Computed values

crystal & space group & method & θD from the mean sound velocity [K] \\
\hline
NbCu2Ir & P4/mmm & PBEsol & 288.5 \\
AlB3N4 & P-4m2 & PBEsol & 1463 \\
CoCuAl2 & Fm-3m & PBEsol & 493.2 \\
ScC2 & P6/mmm & PBEsol & 984.5 \\
IrCu & P4/mmm & PBEsol & 323.7 \\
MoVC2 & P-3m1 & PBEsol & 813.1 \\
HfNbC & R3m & PBEsol & 299.6 \\
ScGaAlN3 & P3m1 & r2SCAN & 826.5 \\